First-principles data

Calculations on a surface Co atom (bonded to 9 Co, and to S of the adsorbate; 0.1 Å above the adsorbate-free surface's top heavy atom; one of 2 alike) beside intact adsorbed EtSH on clean Co(0001) surface (surface coverage 1.19 nm⁻²) with r2SCAN ΔSCF on r2SCAN+rVV10 geometries (remark: its lab check passed, but had no case like this; its calibration, in a metal, may not carry over; at best metastable, as a reacted form is lower; about the mean of a spin-split line) yield a Co 2p3/2 BE (vs. E<sub>F</sub>, one-point calibration to experiment) of 778.35 eV.
With RPBE ΔSCF on r2SCAN+rVV10 geometries, we obtain for a surface Co atom (bonded to 7 Si, and to Al of the adsorbate; 0.6 Å below the adsorbate-free surface's top heavy atom; one of 2 alike) beside reacted AlHMe2 (split into CH3Al (on Co and Si), H (on Co and Si) and CH3 (on Si)) on bare CoSi2(111), ending in a Si-Co-Si trilayer (coverage 0.91 per nm²) (remark: its lab check passed, but had no case like this; its calibration, in a metal, may not carry over; other products may be lower) a Co 2p3/2 BE (vs. E<sub>F</sub>, one-point calibration to experiment) of 778.34 eV.